First-principles data

Mg₂Cs₂PAs [P4mm]
functional: DFT-r2SCAN
CBM effective mass: 0.44 m₀

Bi₃Zn₂Ba₄P [Cm]
functional: EV93
CBM effective mass: 0.80 m₀

Zn₂Hg₂BeS₅ [R3m]
functional: DFT-PBEsol
CBM effective mass: 0.12 m₀

BiMg₂CaAs [P3m1]
functional: TASK
CBM effective mass: 0.43 m₀

CaNaAt₃ [P6₃/mmc]
functional: HLE17
CBM effective mass: 0.39 m₀

CdCaC₄N₄S₄ [C2]
functional: AK13
remark: doubtful
CBM effective mass: 2.47 m₀

CdLiCsS₂ [P3m1]
functional: MS1
CBM effective mass: 0.26 m₀

Mo₂WSTe₅ [Cm]
functional: BEEF-vdW
CBM effective mass: 0.69 m₀

NaK2OCl [P4/mbm]
functional: v2-sregTM
CBM effective mass: 0.40 m₀

LaGeNO₂ [Imma]
functional: mBJ
CBM effective mass: 0.54 m₀

TaAlPb₂O₆ [Pmm2]
functional: DFT-PBEsol
remark: doubtful
CBM effective mass: 0.43 m₀

SnGaAgS₄ [I-4]
functional: DFT-HSE06
CBM effective mass: 0.26 m₀